DFT (PBEsol) run on amorphous HfO2 with 6.7 OH/nm², band of the O-H stretch of OH bonded to Hf (one mode per cell) at the reacting site before the step O-H* + MoO2Cl2 → O-MoO2Cl* + HCl, 1.2 nm² cell (remark: one small patch, and a learned potential made the glass) finished: avg. bond length (stretching bonds) = 0.969 angstrom
rev-vdW-DF2 run on hydroxylated α-cristobalite SiO2(101) (single silanols, 4.9 OH/nm²), band of the Si-O stretch of O bonded to Si and Zn (one mode per cell) at the reacting site after the step Zn-O-H* + Hf(NMe2)4 → Zn-O-Hf(NMe2)3* + HNMe2 (earlier: ZnMe2 binds at O-H and loses Me as CH4, then H2O replaces the grafted group's Me with OH, releasing CH4), 1.6 nm² cell (remark: the product may have lower forms) finished: avg. bond length (stretching bonds) = 1.592 angstrom
rev-vdW-DF2 run on (0001) face of beta-Si3N4 carrying 6.0 NH2 sites and 6.0 NH sites per nm², band of the N-H stretch of weakly hydrogen-bonded NH2 bonded to Hf and Si (the lower in wavenumber of 2 such; one mode per cell) at the reacting site after the step N-H* + HfI4 → N-HfI3* + HI, 1.5 nm² cell (remark: the product may have lower forms) finished: avg. bond length (stretching bonds) = 1.038 angstrom
r²SCAN+rVV10 run on otherwise H-covered Si(110), band of the Ge-Si stretch of SiH3 bonded to Ge (one mode per cell) at the reacting site before the step SiH3* → SiH* + H2(g) (at two bonded surface atoms (Ge-SiH3 and Ge-H)), 1.3 nm² cell finished: avg. bond length (stretching bonds) = 2.391 angstrom, interatomic force constant along the bond axis, from the Cartesian Hessian = 8.0 eV/Å²
r²SCAN+rVV10 run on amorphous InGaZnO4 with 6.9 OH per nm², band of the Si-H stretch of SiH3 bonded to O (the 3rd highest in wavenumber of 3 such; one mode per cell) at the reacting site before the step O-SiH3* + H2O → O-SiH2(OH)* + H2 (earlier: SiH3(NiPr2) binds at O-H and loses NiPr2 as HNiPr2), 1.2 nm² cell (remark: one small patch, and a learned potential made the glass) finished: avg. bond length (stretching bonds) = 1.499 angstrom, interatomic force constant along the bond axis, from the Cartesian Hessian = 14.6 eV/Å²
r²SCAN+rVV10 run on clean Mo(110), band of the symmetric W-F stretch of F bonded to Mo and W (mixed with the Mo-F stretch of F bonded to Mo and W; one mode per cell) at the reacting site after the step WF4* → WF3* + F* (earlier: WF6 dissociates at its bond to F, then the fragment gives F to the face), 1.1 nm² cell (remark: the product may have lower forms) finished: avg. bond length (stretching bonds) = 1.988 angstrom, interatomic force constant along the bond axis, from the Cartesian Hessian = 11.6 eV/Å², proportion of the band due to the named motion = 74 %
DFT (PBEsol) run on bare Ru(0001), band of the Si-C stretch of CH3 bonded to Si (one mode per cell) at the reacting site after the step SiHMe3 → SiMe3* + H*, 1.0 nm² cell (remark: the product may have lower forms) finished: avg. bond length (stretching bonds) = 1.891 angstrom
r²SCAN+rVV10 run on hydroxylated α-Al2O3(0001), with 15.3 bridging OH per nm², band of the Hf-O stretch of O bonded to two Al and Hf (mixed with the Al-O stretch of O bonded to two Al and Hf; one mode per cell) at the reacting site before the step O-HfCl3* + H2O → O-HfCl2(OH)* + HCl (earlier: HfCl4 binds at O-H and loses Cl as HCl), 1.4 nm² cell finished: avg. bond length (stretching bonds) = 1.979 angstrom, interatomic force constant along the bond axis, from the Cartesian Hessian = 14.5 eV/Å², proportion of the band due to the named motion = 51 %
rev-vdW-DF2 run on hydroxylated m-ZrO2(001) with 7.5 bridging OH/nm², band of the O-H stretch of OH bonded to Mo and two Zr (one mode per cell) at the reacting site after the step O-H* + MoO2Cl2 → O-MoO2Cl* + HCl, 1.1 nm² cell (remark: the product may have lower forms) finished: avg. bond length (stretching bonds) = 0.976 angstrom
r²SCAN+rVV10 run on clean W(110), band of the Mo-Cl stretch of Cl bonded to Mo (one mode per cell) at the reacting site after the step MoO2Cl2 → MoO2Cl* + Cl*, 1.1 nm² cell (remark: the product may have lower forms) finished: avg. bond length (stretching bonds) = 2.292 angstrom, interatomic force constant along the bond axis, from the Cartesian Hessian = 11.7 eV/Å²
rev-vdW-DF2 run on clean Co(0001), band of the symmetric Co-O stretch of O bonded to two Co and Mo (one mode per cell) at the reacting site after the step MoO2Cl2 → MoO2Cl* + Cl*, 0.8 nm² cell (remark: the product may have lower forms) finished: avg. bond length (stretching bonds) = 2.053 angstrom